First-principles data

w-aluminum nitride, hafnium–carbon defect pair (Hf_Al–C_N), charge -1, spin 1/2, about Cs symmetry, nucleus: Al with 4 N at 1.85 to 1.90 Å, 5.32 Å from the atom with the most spin, mean of 2 alike | PBEsol on HSE06 geometries (remark: the isotropic part lacks core polarization) | ²⁷Al Fermi contact coupling A_iso 31.1 MHz | ²⁷Al dipolar hyperfine coupling b (A_∥ = a_iso + 2b) 0.77 MHz